DFT results

Formula; Case; Theory; Remark; C_Q (e²qQ/h) of ¹⁷O [MHz]
non-crystalline InGaZnO4; "O atom (bonded to 2 In and 1 Ga; 3.97 Å from the defect) at interstitial H (charge -1; as H on metal; nearest metals Zn at 1.7 Å, In at 1.9 Å, Zn at 2.7 Å, In at 2.9 Å and Ga at 3.3 Å)"; HSE06 on r²SCAN geometries; "such values missed their lab check; a learned potential made the glass; usually not the lowest form at this charge; includes a lasting rearrangement of the glass"; 5.47